Within r2SCAN, Ba3Li4P4 in No. 71 is found to have a volume of 22.6 Å³ per atom. Ag2CuSc in No. 119 was studied in r2SCAN, where its volume equals 16.7 Å³ per atom.